Simulation summary

PBEsol ΔSCF on r2SCAN geometries gives an O atom (bonded to 3 Hf at 1.97 to 2.08 Å; 4.1 Å into the amorphous HfO2 from the electrode's outer plane) in a stack of Ti3AlC(001)/amorphous HfO2/Ti3AlC(001) (remark: atoms' shifts narrowly missed their lab check; one small model of the interface; the stack's own moments are left out; the shift's zero is unsure by a few tenths of an eV) a ΔBE(O 1s) vs. the mean in amorphous HfO2 at 3–5.5 Å from the metal of -0.21 eV, an O 1s binding energy shift due to initial-state effects, relative to the mean over O atoms in the amorphous HfO2 lying 3 to 5.5 Å from the metal of -0.23 eV and a final-state term of ΔE_B(O 1s) relative to the mean line 3–5.5 Å from the metal in a-HfO2 of 0.02 eV. r2SCAN ΔSCF gives Ag on Zr's site in monoclinic ZrO2 in P21/c (charge -1, atom: O with 3 Zr at 2.05 to 2.18 Å, 3.0 Å from the defect) (remark: such values missed their lab check) an O 1s binding energy shift with respect to the corresponding site in the pristine bulk of -0.90 eV, a ΔE_B(O 1s) relative to the perfect-crystal O site average of -0.67 eV, an O 1s initial-state CLS vs. the equivalent site in defect-free bulk of -0.83 eV and a screening contribution to the O 1s binding-energy shift with respect to the corresponding site in the pristine crystal of -0.07 eV. PBEsol ΔSCF on HSE06 geometries gives an O atom (bonded to 2 Hf at 1.98 to 1.99 Å with an angle of 128°; 2.5 Å into the amorphous HfO2 from the interface) in a stack of Si(001)–HfO2 interface (remark: atoms' shifts narrowly missed their lab check; one small model of the interface) a ΔE_B(O 1s) referenced to the average line position inside the a-HfO2 layer of -0.42 eV, an initial-state shift ΔE_B of the O 1s level relative to its mean in the interior of the amorphous HfO2 of -0.21 eV and a core-hole screening contribution to the O 1s shift with respect to the average line in the interior of the amorphous HfO2 of -0.21 eV. r2SCAN ΔSCF predicts that Va(B)-O(N) in zinc blende boron nitride (charge -2, atom: O with 3 B at 1.52 Å, part of the defect) (remark: such values missed their lab check) has an O 1s binding energy minus that of oxygen substituting for nitrogen in charge state +1 of -2.85 eV, an O 1s initial-state CLS vs. O_N (q = +1) of -3.42 eV and a core-hole screening contribution to the O 1s binding-energy shift with respect to substitutional O_N with charge +1 of 0.57 eV. r2SCAN ΔSCF predicts that an O atom (neighbours Ga at 1.84 Å (which has 4 O), Ga at 1.86 Å (5 O), In at 2.40 Å (6 O); 2.36 Å from the defect) at interstitial H (charge -1; as H on metal; nearest metals Ga at 1.5 Å, Ga at 2.2 Å, Ga at 2.8 Å, Ga at 3.1 Å and Ga at 3.7 Å) in amorphous InGaO_x (In/Ga = 1/2) (remark: not checked against measurements; a learned potential made the glass; usually not the lowest form at this charge; includes a lasting rearrangement of the glass; without the cell's charged background, about 0.2 eV higher per unit of positive charge) has an O 1s core-level binding energy shift relative to the O average in the defect-free film of -0.47 eV. PBEsol ΔSCF on r2SCAN geometries gives H(i) in monoclinic gallium oxide (charge +1, atom: O with 1 H at 1.07 Å, 3 Ga at 1.93 to 2.12 Å and 1 O at 2.46 Å, 1.1 Å from the defect) (remark: such values missed their lab check; r2SCAN's shift here is over 25% off that measured for like bonds) an O 1s binding energy shift with respect to the corresponding site in the pristine bulk of 1.88 eV and a ΔE_B(O 1s) relative to the perfect-crystal O site average of 1.99 eV. r2SCAN ΔSCF on r2SCAN+rVV10 geometries predicts that an O atom (bonded to C and Al) of intact adsorbed Al(OMe)3 on silanol-terminated SiO2 (α-cristobalite, (101) face) with 4.9 single ≡Si–OH sites per nm² (θ = 0.61 nm⁻²) (remark: not checked against measurements) has a core-level O 1s binding-energy shift (relative to O bonded to C and Al in gaseous Al(OMe)3) of -0.80 eV, an initial-state part of the O 1s shift (relative to O bonded to C and Al in gaseous Al(OMe)3) of -0.27 eV and a final-state (screening) part of the O 1s shift (relative to O bonded to C and Al in gaseous Al(OMe)3) of -0.53 eV. r2SCAN ΔSCF gives an O atom (of a hydroxyl; neighbours Zn at 2.04 Å (which has 6 O), Zn at 2.06 Å (4 O), In at 2.24 Å (6 O); H at 0.975 Å; 0.98 Å from the defect) at interstitial H (charge +1; as a hydroxyl; nearest metals Zn at 2.4 Å, Zn at 2.5 Å, Ga at 2.6 Å, In at 2.8 Å and Zn at 2.8 Å) in amorphous InGaZnO4 (cooled at 270 K/ps) (remark: a learned potential made the glass; includes a lasting rearrangement of the glass; without the cell's charged background, about 0.2 eV higher per unit of positive charge) an O 1s core-level binding energy shift relative to the O average in the defect-free film of 1.71 eV. HSE06 ΔSCF on r2SCAN geometries predicts that an O atom (neighbours In at 2.12 Å (which has 4 O), In at 2.19 Å (5 O), In at 2.26 Å (4 O), In at 2.46 Å (5 O); 2.33 Å from the defect) at an O vacancy (charge 0; the missing O was bonded to 4 In; nearest metals In at 1.5 Å, In at 2.1 Å, In at 2.2 Å, In at 2.6 Å and Zn at 3.7 Å) in a-In–Ga–Zn–O with cation ratio In:Ga:Zn = 5:1:6 (remark: not checked against measurements; a learned potential made the glass) has an O 1s core-level binding energy shift relative to the O average in the defect-free film of 0.37 eV. r2SCAN ΔSCF on HSE06+D3(BJ) geometries gives an O atom (bonded to 2 Al at 1.69 to 1.72 Å with an angle of 117°; 1.7 Å into the amorphous Al2O3 from the interface) in a stack of a-Al2O3/1L-WSe2 heterostructure (remark: atoms' shifts narrowly missed their lab check; one small model of the interface) a ΔE_B(O 1s) referenced to the average line position inside the a-Al2O3 layer of -1.79 eV. r2SCAN ΔSCF predicts that an O atom (neighbours Ga at 1.82 Å (which has 4 O), Ga at 1.93 Å (6 O), Ga at 1.98 Å (4 O); 2.76 Å from the defect) at interstitial H (charge -1; as H on metal; nearest metals Ga at 1.7 Å, In at 2.0 Å, Ga at 3.1 Å, Ga at 3.2 Å and Ga at 3.2 Å) in amorphous In-Ga oxide (In:Ga = 1:5) (remark: not checked against measurements; a learned potential made the glass; usually not the lowest form at this charge; includes a lasting rearrangement of the glass; without the cell's charged background, about 0.2 eV higher per unit of positive charge) has an O 1s core-level binding energy shift relative to the O average in the defect-free film of -0.78 eV. r2SCAN ΔSCF gives F on O's site next to Mg on Zn's site in wurtzite ZnO in P63mc (charge +1, atom: O with 1 Mg at 1.94 Å and 3 Zn at 1.97 to 1.98 Å, 1.9 Å from the defect) (remark: such values missed their lab check) a ΔE_B(O 1s) relative to the perfect crystal of 0.37 eV, an initial-state O 1s binding-energy shift with respect to the pristine crystal of 0.17 eV and a final-state term of the O 1s CLS (referenced to the defect-free bulk) of 0.20 eV.